Computed values

When missing oxygen atom in a low-density amorphous InGaZnO4 network of 5.53 g/cm³ (sample average) is calculated with HSE06 (relaxed in HSE06) + transition-state theory with r2SCAN prefactors (remark: a learned potential made the glass; not checked against measurements), the log10 of the effective defect diffusivity in cm²/s at 100 °C, Fermi level at the conduction band minimum, including trapping at charge 0 is -22.4, the log10 of the effective defect diffusivity in cm²/s at 200 °C, Fermi level at the conduction band minimum, including trapping at charge 0 is -18.0, the log10 of the effective defect diffusivity in cm²/s at 300 °C, Fermi level at the conduction band minimum, including trapping at charge 0 is -15.1 and the log10 of the effective defect diffusivity in cm²/s at 400 °C, Fermi level at the conduction band minimum, including trapping at charge 0 is -13.0.